gallium antimonide [No. 205] / MACE-MPA-0 (machine-learned potential) (remark: doubtful: it includes the strain energy of another functional's geometry) / energy relative to the P4/nmm structure: -185.3 meV/atom
SnO [Pmn21] / PBEsol (remark: doubtful: it includes the strain energy of another functional's geometry) / energy relative to the P4/nmm structure: 94.71 meV/atom
tungsten trisulfide [No. 130] / SevenNet-l3i5 (machine-learned potential) (remark: doubtful: it includes the strain energy of another functional's geometry) / energy relative to the P4/nmm structure: -124.3 meV/atom
cupric oxide [No. 186] / SevenNet-0 (machine-learned potential) (remark: doubtful: it includes the strain energy of another functional's geometry) / energy relative to the P4/nmm structure: -32.31 meV/atom
TiCd [No. 221] / PBEsol / energy relative to the P4/nmm structure: 133.3 meV/atom
tungsten trioxide [No. 221] / r2SCAN (remark: doubtful: it includes the strain energy of another functional's geometry) / energy relative to the P4/nmm structure: 35.34 meV/atom
NiSe [R3m] / LDA (remark: doubtful: it includes the strain energy of another functional's geometry) / energy relative to the P4/nmm structure: -93.93 meV/atom
rhombohedral yttrium oxyfluoride [No. 166], R-3m symmetry prior to optimization / SevenNet-l3i5 (machine-learned potential) / energy relative to the P4/nmm structure: -8.95 meV/atom